Simulation summary

At the ωB97M-V//r²SCAN+rVV10 level, the reaction O-AlEt2* + NH3 → O-AlEt(NH2)* + C2H6 (co-reactant's ligand exchange; following O-H* + AlEt3 → O-AlEt2* + C2H6; the grafted Al is bonded to one O and one OH of the surface) on hydroxylated α-cristobalite SiO<sub>2</sub>(101) with 4.9 single silanols per nm² (surface cell area 1.63 nm²) (remark: r2SCAN+rVV10 missed its lab check on barriers) shows a transition-state energy relative to the adsorbed state of 0.95 eV, an E<sub>TS</sub> − E(separated reactants) of -0.05 eV and an E<sub>a</sub>,rev (from adsorbed products) of 0.76 eV. According to r²SCAN+rVV10, the reaction SnCl4(g) + H* → SnCl3* + HCl(g) (exchange with a surface group; the two bonds swap partners) at a surface Si atom at a step's edge on stepped Si(001)-2x1:H surface, SB steps, no rebonding at the edge (surface cell area 4.73 nm²) (remark: not checked against measurements) has a transition-state energy relative to the adsorbed state of 1.62 eV, an E<sub>TS</sub> − E(separated reactants) of 1.25 eV, an E<sub>a</sub>,rev (from adsorbed products) of 1.50 eV and an energetic span of the reaction path, desorption included (largest rise from any state to a later one) of 1.62 eV. At the RPBE//r²SCAN+rVV10 level, the reaction N-H* + N-SiH(NMe2)2* → (N)2SiH(NMe2)* + HNMe2 (later ligand exchange; following N-H* + SiH(NMe2)3 → N-SiH(NMe2)2* + HNMe2; the grafted Si is bonded to one NH of the surface) on β-Si3N4(0001) with 6.0 NH2 and 6.0 NH per nm² (1.50 nm² cell) (remark: r2SCAN+rVV10 missed its lab check on barriers; a lower path may exist; may be largely strain) shows an activation energy of 2.26 eV, a reverse barrier height with respect to an intermediate of 1.45 eV and an energetic span of the reaction path, desorption included (largest rise from any state to a later one) of 2.31 eV.